DFT results

MgCd5Te6 (space group C222); DFT-HSE06; CBM effective mass: 0.12 m_0
O4S3TeZr4 (space group No. 107); DFT-r2SCAN; CBM effective mass: 0.43 m_0
stannite CdCu2SiTe4 (space group No. 121); DFT-r2SCAN (remark: doubtful); CBM effective mass: 0.09 m_0
Ba3CaHf2Se8 (space group No. 164); DFT-r2SCAN; CBM effective mass: 0.44 m_0
NaAg2AlF6 (space group Fm-3m), at 6 GPa; PBEsol+D3(BJ); CBM effective mass: 0.45 m_0
Ge3S4Se2, sheet; DFT-r2SCAN (remark: doubtful: the gap is so narrow that the bands may be inverted); CBM effective mass: 0.28 m_0
F2O2Pd (space group No. 2), +2.4% biaxial strain in the (100) plane, other dimensions held; DFT (LDA); CBM effective mass: 2.03 m_0
CdSe (space group No. 160); DFT-r2SCAN; CBM effective mass: 0.09 m_0; vs experimental value: CdSe (P63mc): electron mass = 0.13 m_e (at Γ)
BiGaWO6 (space group P312); DFT-r2SCAN; CBM effective mass: 0.74 m_0
C5H5BO4 (space group P21/c), +2.4% biaxial strain in the (001) plane; vdW-DF; CBM effective mass: 5.96 m_0
F2O6P2Pb (space group No. 147); optPBE-vdW; CBM effective mass: 1.22 m_0
C4Cl2F6Te (space group No. 15); SG4 (remark: doubtful); CBM effective mass: 4.19 m_0
C5H5N3O (space group No. 2); DFT (LDA); CBM effective mass: 2.23 m_0
K3SeTaTe3 (space group No. 160); DFT-r2SCAN; CBM effective mass: 1.00 m_0
MgO3Sn (space group No. 99); DFT-PBEsol; CBM effective mass: 0.21 m_0
Pb3S4Zn (space group No. 215); LMBJ; CBM effective mass: 0.42 m_0